Q: What does optB88-vdW//rev-vdW-DF2 give for Mo(CO)6/Mo(321) (remark: the same calculation in rev-vdW-DF2 missed its lab check on binding energies; some starts fell apart, so it may be short-lived)?
A: The ΔG_ads (harmonic approximation, 200 °C, 10 Pa) is -3.50 eV, the ΔG_ads (harmonic approximation, 300 °C, 10 Pa) is -3.17 eV and the ΔG_ads (harmonic approximation, 400 °C, 10 Pa) is -2.84 eV.

Q: What does optB88-vdW//rev-vdW-DF2 give for SiI4(ads) on NbSi2(10-12) with Si termination (remark: the same calculation in rev-vdW-DF2 missed its lab check on binding energies; some starts fell apart, so it may be short-lived)?
A: The ΔG_ads (harmonic approximation, 200 °C, 10 Pa) is 0.32 eV, the ΔG_ads (harmonic approximation, 300 °C, 10 Pa) is 0.58 eV and the ΔG_ads (harmonic approximation, 400 °C, 10 Pa) is 0.84 eV.

Task: estimate the r2SCAN+rVV10//rev-vdW-DF2 result for cyclo-CH2CH2CH2CH2CH2CH2CHCH adsorbed on the Al/Ir-terminated IrAl(110) surface (remark: the same calculation in rev-vdW-DF2 missed its lab check on binding energies).
Answer: ΔG_ads (harmonic approximation, 200 °C, 10 Pa) -0.45 eV, ΔG_ads (harmonic approximation, 300 °C, 10 Pa) -0.17 eV and ΔG_ads (harmonic approximation, 400 °C, 10 Pa) 0.11 eV

Task: estimate the RPBE//rev-vdW-DF2 result for NO adsorbed on Sc/Si-terminated ScSi(010) (axes c < a < b) (remark: the same calculation in rev-vdW-DF2 missed its lab check on binding energies).
Answer: ΔG_ads (harmonic approximation, 200 °C, 10 Pa) -1.46 eV, ΔG_ads (harmonic approximation, 300 °C, 10 Pa) -1.22 eV and ΔG_ads (harmonic approximation, 400 °C, 10 Pa) -0.97 eV

Task: estimate the optB88-vdW//rev-vdW-DF2 result for adsorbed SiCl3N(CH3)2 on the Si-terminated (011) surface of MnP-type RhSi (axis convention b < a < c) (remark: the same calculation in rev-vdW-DF2 missed its lab check on binding energies).
Answer: ΔG_ads (harmonic approximation, 200 °C, 10 Pa) 0.35 eV, ΔG_ads (harmonic approximation, 300 °C, 10 Pa) 0.64 eV and ΔG_ads (harmonic approximation, 400 °C, 10 Pa) 0.93 eV

Task: estimate the r2SCAN+rVV10//rev-vdW-DF2 result for NHNH/Ru(0001) (remark: the same calculation in rev-vdW-DF2 missed its lab check on binding energies).
Answer: ΔG_ads (harmonic approximation, 200 °C, 10 Pa) -1.55 eV, ΔG_ads (harmonic approximation, 300 °C, 10 Pa) -1.29 eV and ΔG_ads (harmonic approximation, 400 °C, 10 Pa) -1.03 eV

Q: What does rev-vdW-DF2 give for atomic Cl adsorbate/NiSi(111) (mixed Ni/Si termination) (remark: this method missed its lab check on binding energies)?
A: The ΔG_ads (harmonic approximation, 200 °C, 10 Pa) is -2.85 eV, the ΔG_ads (harmonic approximation, 300 °C, 10 Pa) is -2.65 eV and the ΔG_ads (harmonic approximation, 400 °C, 10 Pa) is -2.45 eV.

Task: estimate the rev-vdW-DF2 result for HN(CH3)2 adsorbed on Si-terminated ZrSi2(021) (axes c < a < b) (remark: this method missed its lab check on binding energies).
Answer: ΔG_ads (harmonic approximation, 200 °C, 10 Pa) 0.25 eV, ΔG_ads (harmonic approximation, 300 °C, 10 Pa) 0.50 eV and ΔG_ads (harmonic approximation, 400 °C, 10 Pa) 0.76 eV

Task: estimate the optB88-vdW//rev-vdW-DF2 result for NH3 adsorbed on C54-TiSi2(111) with Si termination (remark: the same calculation in rev-vdW-DF2 missed its lab check on binding energies).
Answer: ΔG_ads (harmonic approximation, 200 °C, 10 Pa) 0.50 eV, ΔG_ads (harmonic approximation, 300 °C, 10 Pa) 0.73 eV and ΔG_ads (harmonic approximation, 400 °C, 10 Pa) 0.95 eV

Task: estimate the rev-vdW-DF2 result for an AlBr adsorbate on γ-phase TiAl(110) with Al termination (remark: this method missed its lab check on binding energies).
Answer: ΔG_ads (harmonic approximation, 200 °C, 10 Pa) -1.17 eV, ΔG_ads (harmonic approximation, 300 °C, 10 Pa) -0.93 eV and ΔG_ads (harmonic approximation, 400 °C, 10 Pa) -0.70 eV

Q: What does optB88-vdW//rev-vdW-DF2 give for CH3NH2 adsorbed on Ni-terminated δ-Ni2Si(100) (axes b < a < c) (remark: the same calculation in rev-vdW-DF2 missed its lab check on binding energies)?
A: The ΔG_ads (harmonic approximation, 200 °C, 10 Pa) is -0.20 eV, the ΔG_ads (harmonic approximation, 300 °C, 10 Pa) is 0.04 eV and the ΔG_ads (harmonic approximation, 400 °C, 10 Pa) is 0.28 eV.

Q: What does rev-vdW-DF2 give for NO adsorbed on Rh(111) (remark: this method missed its lab check on binding energies)?
A: The ΔG_ads (harmonic approximation, 200 °C, 10 Pa) is -1.44 eV, the ΔG_ads (harmonic approximation, 300 °C, 10 Pa) is -1.18 eV and the ΔG_ads (harmonic approximation, 400 °C, 10 Pa) is -0.94 eV.

Task: estimate the optB88-vdW//rev-vdW-DF2 result for Al(CH3O)(CH3)2(ads) on Al3Ta(110) with Al termination (remark: the same calculation in rev-vdW-DF2 missed its lab check on binding energies).
Answer: ΔG_ads (harmonic approximation, 200 °C, 10 Pa) -0.52 eV, ΔG_ads (harmonic approximation, 300 °C, 10 Pa) -0.22 eV and ΔG_ads (harmonic approximation, 400 °C, 10 Pa) 0.07 eV

Task: estimate the rev-vdW-DF2 result for the AlH2(N(CH3)2) adsorbate on W(110) (remark: this method missed its lab check on binding energies).
Answer: ΔG_ads (harmonic approximation, 200 °C, 10 Pa) -2.02 eV, ΔG_ads (harmonic approximation, 300 °C, 10 Pa) -1.73 eV and ΔG_ads (harmonic approximation, 400 °C, 10 Pa) -1.45 eV

Q: What does r2SCAN+rVV10//rev-vdW-DF2 give for Al(C2H5)2F/CoAl(110) with mixed Al/Co termination (remark: the same calculation in rev-vdW-DF2 missed its lab check on binding energies; some starts fell apart, so it may be short-lived; the slab's lower magnetic state isn't used)?
A: The ΔG_ads (harmonic approximation, 200 °C, 10 Pa) is -0.62 eV, the ΔG_ads (harmonic approximation, 300 °C, 10 Pa) is -0.32 eV and the ΔG_ads (harmonic approximation, 400 °C, 10 Pa) is -0.03 eV.

Q: What does optB88-vdW//rev-vdW-DF2 give for SiF3N(CH3)2 adsorbed on Si-terminated hexagonal MoSi2(10-11) (remark: the same calculation in rev-vdW-DF2 missed its lab check on binding energies)?
A: The ΔG_ads (harmonic approximation, 200 °C, 10 Pa) is 0.65 eV, the ΔG_ads (harmonic approximation, 300 °C, 10 Pa) is 0.91 eV and the ΔG_ads (harmonic approximation, 400 °C, 10 Pa) is 1.16 eV.

Task: estimate the r2SCAN+rVV10//rev-vdW-DF2 result for SiF3N(CH3)2 surface species on an WSi2(112) slab (tetragonal, Si-terminated) (remark: the same calculation in rev-vdW-DF2 missed its lab check on binding energies).
Answer: ΔG_ads (harmonic approximation, 200 °C, 10 Pa) 0.40 eV, ΔG_ads (harmonic approximation, 300 °C, 10 Pa) 0.68 eV and ΔG_ads (harmonic approximation, 400 °C, 10 Pa) 0.95 eV

Task: estimate the optB88-vdW//rev-vdW-DF2 result for c-CH2CH2CH2CH2CH2/Co(0001) (remark: the same calculation in rev-vdW-DF2 missed its lab check on binding energies).
Answer: ΔG_ads (harmonic approximation, 200 °C, 10 Pa) 0.52 eV, ΔG_ads (harmonic approximation, 300 °C, 10 Pa) 0.75 eV and ΔG_ads (harmonic approximation, 400 °C, 10 Pa) 0.98 eV

Q: What does rev-vdW-DF2 give for MoO2 bound to the (001) face of β-Mo2N terminated by both molybdenum and nitrogen (remark: this method missed its lab check on binding energies)?
A: The ΔG_ads (harmonic approximation, 200 °C, 10 Pa) is -4.85 eV, the ΔG_ads (harmonic approximation, 300 °C, 10 Pa) is -4.56 eV and the ΔG_ads (harmonic approximation, 400 °C, 10 Pa) is -4.27 eV.

Task: estimate the rev-vdW-DF2 result for SiF3CH3(ads) on Mo3Si(110) with Si termination (remark: this method missed its lab check on binding energies).
Answer: ΔG_ads (harmonic approximation, 200 °C, 10 Pa) 0.82 eV, ΔG_ads (harmonic approximation, 300 °C, 10 Pa) 1.05 eV and ΔG_ads (harmonic approximation, 400 °C, 10 Pa) 1.27 eV

Q: What does r2SCAN+rVV10//rev-vdW-DF2 give for Ir(MeCp)(chd) adsorbed on Ir(111) (chd: 1,3-cyclohexadiene) (remark: the same calculation in rev-vdW-DF2 missed its lab check on binding energies)?
A: The ΔG_ads (harmonic approximation, 200 °C, 10 Pa) is -0.18 eV, the ΔG_ads (harmonic approximation, 300 °C, 10 Pa) is 0.12 eV and the ΔG_ads (harmonic approximation, 400 °C, 10 Pa) is 0.41 eV.

Task: estimate the r2SCAN+rVV10//rev-vdW-DF2 result for C2H6/CoSi2(110) with mixed Co/Si termination (remark: the same calculation in rev-vdW-DF2 missed its lab check on binding energies).
Answer: ΔG_ads (harmonic approximation, 200 °C, 10 Pa) 0.66 eV, ΔG_ads (harmonic approximation, 300 °C, 10 Pa) 0.85 eV and ΔG_ads (harmonic approximation, 400 °C, 10 Pa) 1.04 eV

Task: estimate the optB88-vdW//rev-vdW-DF2 result for SiH3F adsorbed on Si-terminated IrSi(011) (axes b < a < c) (remark: the same calculation in rev-vdW-DF2 missed its lab check on binding energies; some starts fell apart, so it may be short-lived).
Answer: ΔG_ads (harmonic approximation, 200 °C, 10 Pa) 0.75 eV, ΔG_ads (harmonic approximation, 300 °C, 10 Pa) 0.96 eV and ΔG_ads (harmonic approximation, 400 °C, 10 Pa) 1.17 eV

Q: What does rev-vdW-DF2 give for SiBr2I2 adsorbed on Si-terminated TiSi(210) (axes b < c < a) (remark: this method missed its lab check on binding energies; an adsorbate has partly split; some starts fell apart, so it may be short-lived)?
A: The ΔG_ads (harmonic approximation, 200 °C, 10 Pa) is -0.88 eV, the ΔG_ads (harmonic approximation, 300 °C, 10 Pa) is -0.62 eV and the ΔG_ads (harmonic approximation, 400 °C, 10 Pa) is -0.35 eV.